cubic Laves phase MgZn₂; revPBE; density of states within about 0.2 eV of the Fermi level: 0.236 states/eV per atom
Sr2Cu2SiGe [Pmm2]; vdW-DF2; density of states within about 0.2 eV of the Fermi level: 0.712 states/eV per atom
MoCr₃Si₄ [R3]; GGA-PBEsol; density of states within about 0.2 eV of the Fermi level: 0.977 states/eV per atom
Ir₂PtNiSi₄ [Pm], -3% (100) biaxial strain, out-of-plane dimension fixed; GGA-PBEsol; density of states within about 0.2 eV of the Fermi level: 0.239 states/eV per atom; energy relative to the unstrained cell: 40.96 meV/atom; mean in-plane stress, positive in tension: -16.80 GPa